Calculated properties

At the DFT (r2SCAN) level, AlCd$_3$ScO$_6$ in #160 (same cell size and shape as ScZn$_3$AlO$_6$) shows an average nearest-neighbor distance ⟨d$_{NN}$⟩ of 1.923 Å and a mean bond length between the Cd site and its 4 nearest neighbours of 2.025 Å. According to DFT (r2SCAN), orthorhombic Bi$_2$SiO$_5$ in #36 ((100) plane strained biaxially by -1.5%, remaining dimensions unchanged) has an average nearest-neighbor distance ⟨d$_{NN}$⟩ of 1.893 Å, a shortest bond length from Si to its first coordination sphere of 1.605 Å and a maximum distance from Si to its first-shell neighbors of 1.656 Å. At the DFT (PBEsol) level, PtNiMo$_2$Ti$_8$ in #139 ((100) plane strained biaxially by +1.5%, remaining dimensions unchanged) shows an average nearest-neighbor distance ⟨d$_{NN}$⟩ of 2.677 Å, a shortest bond length from Ti to its first coordination sphere of 2.674 Å and a maximum distance from Ti to its first-shell neighbors of 3.266 Å. According to DFT (r2SCAN), Mg2Zn2S3Se in R3m (on the lattice of Cd2Zn2S3Se) has an average nearest-neighbor distance ⟨d$_{NN}$⟩ of 2.444 Å and a mean bond length between the Mg site and its 4 nearest neighbours of 2.486 Å. According to hybrid DFT (HSE06), SrKSb in #129 (same cell size and shape as KCaSb) has an average nearest-neighbor distance ⟨d$_{NN}$⟩ of 3.285 Å and a mean bond length between the Sr site and its 4 nearest neighbours of 3.245 Å.